First-principles data

r2SCAN run on Ti5CuSb2 [I4/mcm], (101) facet, terminated by Ti over Sb finished: outward relaxation of surface Ti atoms relative to the slab center = -0.33 Å
r2SCAN run on AgIrSbO6 [P-31c], (10-10) facet, terminated by Sb (out of IrSb) over a half-occupied layer of O, a half-occupied layer of O, Ir (out of IrSb) and Ag2O4 finished: outward relaxation of surface Sb atoms relative to the slab center = -0.12 Å
r2SCAN+U run on WMo2O6 [P4_2/mnm], (100) facet, terminated by O over 2 O finished: outward relaxation of surface O atoms relative to the slab center = 0.06 Å
r2SCAN+rVV10 run on Ge2As2Te5 [P-3m1], (0001) facet, terminated by Te over As finished: outward relaxation of surface Te atoms relative to the slab center = 0.00 Å